wurtzite aluminium nitride (space group P6<sub>3</sub>mc), nearest-neighbor Li<sub>Al</sub>–Zn<sub>Al</sub> pair, charge 0, spin 3/2, about Cs symmetry, nucleus: Al with 4 N at 1.87 to 1.89 Å, 1.89 Å from the atom with the most spin, mean of 2 alike, the higher in isotropic coupling's size of 2 such; HSE06 (remark: the isotropic part lacks core polarization); isotropic ²⁷Al hyperfine coupling a -9.24 MHz; axial ²⁷Al hyperfine coupling b (A∥ = a + 2b) 0.38 MHz